Computed values

At the r²SCAN+rVV10 level, K2LiTl3I6 (C2/m) shows an I 5p-band center vs. VBM (occupied states) of -1.44 eV.
According to r²SCAN+rVV10, CsHgPaBr6 (P-31c) has a Pa 5f-band center vs. VBM (occupied states) of -2.11 eV, a Br 4p PDOS per atom integrated over occupied states of 5.2 and a Br 4p-band center vs. VBM (occupied states) of -2.51 eV.